Al$_{6}$P$_{2}$As$_{3}$Sb (#25)
functional: PBEsol+D3(BJ)
calculated widest DOS gap near the Fermi level E$_{F}$: 0.823 eV
calculated HOMO-LUMO energy gap ΔE$_{HL}$: 0.823 eV

BaPd$_{2}$Cu$_{3}$ (#191)
functional: r2SCAN+SOC
electronic DOS in a window of about ±0.4 eV centered on the Fermi energy: 0.290 states/eV per atom